Task: estimate the PBEsol result for Sr$_2$MgWO$_6$(100) surface [I4/m] (8.3 Å thin film).
Answer: VBM depth below vacuum 5.4 eV

Q: What does LDA give for m-ZrO$_2$(001) surface (10.6 Å thin film)?
A: The VBM depth below vacuum is 7.5 eV.

Task: estimate the PBE+D3(BJ) result for In$_3$AlGa$_2$P$_3$As$_3$(10$\bar{1}$0) surface [P31m] (18.5 Å thin film).
Answer: VBM depth below vacuum 4.6 eV

Task: estimate the PBEsol result for zinc-blende InN(110) surface (14.1 Å thin film).
Answer: VBM depth below vacuum 5.3 eV